## Ru(0001) slab with an ordered (2×2) overlayer of O adatoms in threefold hcp positions (¼ monolayer), surface Ru atom (bonded to 9 Ru, and to N of the adsorbate; 1.1 Å below the adsorbate-free surface's top heavy atom) beside the adsorbed product of the step SiMe3(NMe2) → SiMe3* + NMe2*, surface concentration Γ = 0.99 nm⁻²
r2SCAN ΔSCF on r2SCAN+rVV10 geometries results
remark: its lab check passed, but had no case like this; the product may have lower forms
EB(Ru 3d5/2) (EF = 0, calibrated to one experimental line): 279.91 eV
binding energy offset of the ruthenium 3d5/2 photoemission peak from the substrate's own peak: -0.09 eV
Ru 3d5/2 core-level shift excluding final-state screening, relative to the same line of the substrate: -0.07 eV
final-state (screening) contribution to the Ru 3d5/2 binding energy shift from the substrate line: -0.02 eV